Computed values

Formula	Symmetry	Functional	Result
Mg₂NiTa₂O₈	C2/c, #15	r²SCAN+U	volumetric mass density 6.96 g/cm³; E_compound − E_competing phases 28 meV per atom
ScCoAl	Cmcm	r2SCAN	maximum atomic magnetic moment μ_max 1.46 μ_B; magnetisation μ0M 0.00 T; magnitude of the spin polarisation P at the Fermi energy 0.00 %; FM stabilisation energy against the most favourable competing order -29.7 meV per magnetic atom